Calculated properties

When the (010) surface of TaW in P-1 (10.5 Å film) is calculated with HSE06 hybrid DFT, the DOS within ~0.2 eV of E_F is 0.611 states/eV per atom.
When the point defect v_Ge (q = 0) in Fe1 Ge2 La1 Ru1 in I4̄m2 (25-atom supercell, referenced to the pure elements) is calculated with r2SCAN meta-GGA (remark: doubtful: the cells may be in different spin or electronic states, so their differences needn't come from the stated change), the ΔE_f is 1.29 eV.
When the point defect Ge_Al (site 4 of 5) in Al5 Cu1 Ti1 in R3m (1 in every 20 substituted) is calculated with r²SCAN+D3(BJ)-ATM, the DOS within ~0.4 eV of E_F is 0.542 states/eV per atom.
When the point defect Ni_Ir (q = 0) in Al4 Ir1 Ni1 Rh2 in R3̄m (32-atom supercell, referenced to the pure elements) is calculated with HSE06 hybrid DFT (remark: doubtful: it includes the strain energy of another functional's geometry), the ΔE_f is 1.08 eV.
When a Ge2 Mo1 Ti2(101) slab in P4/mbm (12.3 Å thick film) is calculated with HSE12, the work function is 4.00 eV.
We ran HSE06 hybrid DFT on an Ag1 K2 Se4 V1(100) slab in Fddd (4.4 Å thick film) and found that its net magnetization is 0.25 μB/atom.
We ran r2SCAN meta-GGA on the point defect v_C (q = 0) (site 2 of 3) in C5 Nb2 Ti3 in R3̄m (supercell size: 40 atoms) and found that its mean outward relaxation of the nearest neighbours around the defect is 0.062 angstrom and its maximum atomic displacement in the host lattice is 0.077 angstrom.
When Au6 Mg2 Pd1 in C2/m is calculated with EAM (force field), the frequency of the lowest Γ-point optical mode (negative values denote imaginary frequencies) is 58.46 cm⁻¹.
We ran r2SCAN meta-GGA on an In1 Ni2 Pu2(100) slab in P4/mbm (3.5 Å thick film) (remark: not the ground state; doubtful: it includes the strain energy of another functional's geometry) and found that its surface energy σ is 1.00 J/m².
We ran r2SCAN meta-GGA on the (11-20) surface of VPdS2 in P-6m2 (6.1 Å film) and found that its work function is 4.77 eV.
When an Al1 Ni1 Ru1(001) slab in Cmcm (5.7 Å thick film) is calculated with GGA-PBEsol, the average nearest-neighbor distance is 2.498 angstrom, the extent of the slab's atomic coordinates along the surface normal is 3.931 angstrom and the shortest interatomic distance is 2.435 angstrom.
We ran r2SCAN meta-GGA on a neutral P interstitial in Ga4Al4N7P in Cm (32-atom cell) (remark: doubtful) and found that its net spin magnetisation per cell is 0.500 μ_B and its largest atomic spin magnetic moment is 0.093 μ_B.
When the point defect Co_Fe (12-fold site) in epsilon-Fe₅Al₈ (1 in every 10 substituted) is calculated with GGA-PBEsol, the DOS within ~0.4 eV of E_F is 0.552 states/eV per atom, the DOS spin polarization near E_F is -47.72 %, the net spin magnetisation per cell is 13.28 μ_B and the largest atomic spin magnetic moment is 1.824 μ_B.
We ran r2SCAN meta-GGA on a sheet of At2 Sn1 in P6₃mc (1 ML) and found that its reciprocal of the direction-averaged inverse hole effective mass is 0.750 m0.
When the (11-20) surface of In2Al2BAs5 in R3m (8.0 Å film) is calculated with r2SCAN meta-GGA, the average nearest-neighbor distance is 2.378 angstrom, the extent of the slab's atomic coordinates along the surface normal is 7.232 angstrom and the shortest interatomic distance is 2.029 angstrom.
When the (010) surface of Mg2Cd2ZnS5 in Cm (8.0 Å film) is calculated with HSE06 hybrid DFT, the average nearest-neighbor distance is 2.377 angstrom, the extent of the slab's atomic coordinates along the surface normal is 6.530 angstrom and the shortest interatomic distance is 2.263 angstrom.